DFT results

HISS gives the (100) facet of Cu3SbTe4 [I-42m] (6.0 Å film) a density of states within about 0.2 eV of the Fermi level of 0.320 states/eV per atom.
evGW@r2SCAN gives the point defect Ti_Mg in MgGeAs2 [I-42d] (1 in 8) (remark: doubtful) a calculated widest gap near the Fermi level of 0.880 eV.
DFT (LDA) predicts that the (11-20) facet of Nb4GeC2Sb [P-6m2] (8.2 Å film) has a work function of 4.28 eV.
DFT-r2SCAN gives the point defect Si_As (site 2 of 2) in InGa2P2As [P3m1] (1 in 6) a calculated widest gap near the Fermi level of 0.879 eV and a calculated gap between filled and empty levels of 0.000 eV.
DFT-PBEsol predicts that a neutral Ni interstitial in La3Pt2NiIn3 [P31m] (27-atom cell) (remark: doubtful: the average over energy may be far from the value at the Fermi level itself, and can even change the other way) has a density of states within about 0.4 eV of the Fermi level of 0.637 states/eV per atom.
DFT-r2SCAN gives the (001) facet of AuCu3Al2 [I41/amd] (23.0 Å film) a surface energy of 1.79 J/m².
DFT-HSE06 predicts that Rh3Ga [Pm-3m] has a density of states within about 0.2 eV of the Fermi level of 0.641 states/eV per atom and a mean Fermi velocity of 4.754 10⁵ m/s.
DFT-r2SCAN predicts that the point defect In_Ga in VGaO3 [P63/mmc] (1 in 8) (remark: doubtful) has a calculated widest gap near the Fermi level of 0.349 eV and a calculated gap between filled and empty levels of 0.000 eV.
DFT-PBEsol predicts that the (11-20) facet of HfTiN [P3m1] (12.4 Å film) has a work function of 3.20 eV.
DFT-r2SCAN predicts that the neutral point defect V_Lu in LuCu2O4 [I41/a] (28-atom cell) has a mean outward shift of the defect site's first shell of neighbours of 0.199 Å and a largest shift of a host atom of 0.246 Å.
DFT-PBEsol predicts that the (11-20) surface of Ti2CAs [R-3m] (7.9 Å film) has a work function of 4.29 eV.
BEEF-vdW predicts that CoPt2Ni2Si4 [P3m1] (remark: doubtful: it includes the strain energy of another functional's geometry) has a formation energy of -0.25 eV per atom.
DFT-HSE06 predicts that the (100) facet of Pt5Cu [C2/m] (11.6 Å film) has a work function of 5.88 eV.
MVS gives a neutral C vacancy in YC3O6H3 [R3m] (26-atom cell) a net spin moment of the cell of 2 μB and a largest spin moment on one atom of 1.165 μB.
DFT-r2SCAN gives a (110) film of TiV5 (about 14 Å thick ({211} on the underlying cubic axes)) a density of states within about 0.2 eV of the Fermi level of 1.372 states/eV per atom.
DFT-HSE06 predicts that the neutral point defect V_N (site 2 of 8) in Zn3In2Ge3N8 [Pm] (32-atom cell) has a calculated gap between filled and empty levels of 0.000 eV.
DFT-PBEsol predicts that the (001) facet of SrMg2Pt [Cmcm] (16.2 Å film) has a density of states within about 0.2 eV of the Fermi level of 0.538 states/eV per atom.
DFT-HSE06 gives the (11-20) surface of TaNiSi [R-3m] (3.9 Å film) (remark: doubtful: it includes the strain energy of another functional's geometry) a surface energy of 2.12 J/m².
DFT-HSE06 gives the (11-20) facet of Mg2Zn3S2Te3 [R3m] (6.3 Å film) a surface energy of 0.32 J/m².
DFT-HSE06 predicts that Ca3Bi3As2PSe3 [Cm] has a volume of 26.7 Å³ per atom.
r2SCAN+D3(BJ) predicts that a two-dimensional (2D) nanosheet of SnTiNb2S8 [Cm] (2 layers) has a mean distance to the nearest neighbour of 2.459 Å, a height between the outermost atoms of 8.887 Å and a mean spacing of the layers of 5.813 Å.
PET-OMat-S (machine-learned potential) predicts that CuAgCr2Sn2Se8 [Imm2] has a bulk modulus of 60 GPa.
MACE-MPA-0+D3(BJ) (machine-learned potential) gives the (010) facet of BaCaSi [Pnma] (5.0 Å film) a surface energy of 0.54 J/m².
TM gives the (100) facet of BiPO4 [Cmcm] (10.5 Å film) an ionization energy of 7.29 eV.
DFT-HSE06 predicts that the (110) facet of B2PAs [I-42d] (8.2 Å film) has an electron affinity of 4.66 eV.
DFT-r2SCAN gives the (010) facet of AuAg5Zn6 [Cmmm] (6.6 Å film) (remark: doubtful: the k-mesh, or the interpolation on it, may be too coarse) a work function of 4.57 eV.
DFT-PBEsol gives a neutral Tl vacancy in Tl2PdBr4 [P4/mmm] (28-atom cell, from the pure elements) a formation energy of 1.93 eV.
WC predicts that the (001) facet of PdAg2 [Pnma] (18.1 Å film) has a density of states within about 0.2 eV of the Fermi level of 0.345 states/eV per atom.
PBEsol+SOC predicts that Cr substituting for Ta in M-type GdTaO4 [C2/c] (1 in 4) (remark: doubtful) has a net spin moment of the cell of 28.82 μB, a largest spin moment on one atom of 6.751 μB and a largest orbital moment on one atom, in size of 0.015 μB.
DFT (LDA) predicts that HfCrN [P4/nmm] has a density of states within about 0.2 eV of the Fermi level of 0.527 states/eV per atom.
DFT-HSE06 gives the (101) facet of RbSrCl2Br [P4/mbm] (4.7 Å film) a calculated smallest direct gap of 5.333 eV.
optB88-vdW gives Ti2OF5 [Imm2] a density of states within about 0.4 eV of the Fermi level of 0.440 states/eV per atom, a spin polarisation near the Fermi level of 60.54 % and a largest spin moment on one atom of 0.475 μB.